Crystal  System  Functional  Remark  Result
m-ZrO2(-111) hydroxylated with 4.5 bridging OH nm⁻²  reaction HfCp2Me2 → Hf(C5H5)2Me* + Me* (HfCp2Me2 = bis(cyclopentadienyl)dimethylhafnium), 1.33 nm² supercell  rev-vdW-DF2//r²SCAN+rVV10  r2SCAN+rVV10 missed its lab check on barriers; a lower path may exist; includes a rearrangement of the surface  surface reaction barrier starting from the adsorbed state 0.62 eV
hydroxylated α-cristobalite SiO2(101) with 4.9 single silanols per nm²  reaction O-H* + SiMe3(NMe2) + MeNH2 → O-SiMe3* + HNMe2 + MeNH2 (first ligand exchange), 1.63 nm² surface cell  HSE06-D3(BJ)//r²SCAN+rVV10  r2SCAN+rVV10 missed its lab check on barriers; a higher saddle may lie on the way; a lower path may exist  barrier height referenced to the adsorbed state 1.20 eV; ΔE_TS with reactants at infinite separation as reference -0.63 eV; reverse reaction barrier relative to the adsorbed product state 0.96 eV
Cl/Si(001)-(2×1) with ε∥ = −1.5%  reaction Ge (second layer) + Si (top layer) → Ge (top layer) + Si (second layer) (direct exchange between the top two layers; the two bonded atoms swap places directly, with no adatom or vacancy to help), 2.29 nm² surface cell  RPBE//r²SCAN+rVV10  not checked against measurements  E_a 3.21 eV; reverse activation energy 2.93 eV
Si(001)-2x1:Br  reaction H(g) + Br* → HBr(g) (abstraction by a radical) at a surface Si atom, 2.36 nm² surface cell  HSE06-D3(BJ)//r²SCAN+rVV10 with a CCSD(T) cluster correction  r2SCAN+rVV10 missed its lab check on barriers  barrier height referenced to the adsorbed state 0.31 eV; ΔE_TS with reactants at infinite separation as reference 0.28 eV; reverse reaction barrier relative to the adsorbed product state 0.85 eV; effective energy barrier including the desorption step (largest climb from any state to any later state) 0.31 eV
4H-SiC(000-1) surface covered with H atoms  reaction Al(CH3)3(g) + H* → Al(CH3)2* + CH4(g) (exchange with a surface group; the two bonds swap partners) at a surface C atom, 0.98 nm² supercell  HSE06-D3(BJ)//r²SCAN+rVV10 with a CCSD(T) cluster correction  not checked against measurements  E_act (adsorbed reactants → TS) 1.53 eV; saddle-point energy relative to the reactant asymptote 0.99 eV; reverse barrier height measured from the adsorbed product state 2.01 eV; overall E_a (max. rise from any state to a later state, incl. desorption) 1.53 eV
W(110) with 3.5×10¹⁴ cm⁻² O adsorbed on the terrace  etch step *WO + *O → WO2(g) (the W is an adatom, and takes O from the terrace), 1.13 nm² surface cell  r²SCAN+rVV10  not checked against measurements  E_a 0.52 eV; reverse barrier from an intermediate 0.45 eV; overall activation barrier including product desorption (maximum energy increase from any state to a subsequent one) 6.39 eV
amorphous SiO2 with one OH group to six Si (modelled as Si36O75H6)  reaction Si-OH + H2O → Si-OH + H2O of one molecule with one Si-OH bond, at the bond with the lowest transition state found  rev-vdW-DF2 on r²SCAN+rVV10 geometries  barely checked against measurements; the glass is a bond-switching model; probably about 0.2 eV too low, to judge by coupled cluster on molecules  energy barrier relative to the most stable pre-reaction complex at the bond 1.45 eV
otherwise Cl-passivated Ge(001)-2×1 surface  reaction GeH4(g) → GeH3* + H* (dissociative adsorption) at the two atoms of one dimer (bare Ge and bare Ge), 2.56 nm² surface cell  HSE06-D3(BJ)//r²SCAN+rVV10  r2SCAN+rVV10 missed its lab check on barriers  barrier height referenced to the adsorbed state 1.03 eV; ΔE_TS with reactants at infinite separation as reference 0.30 eV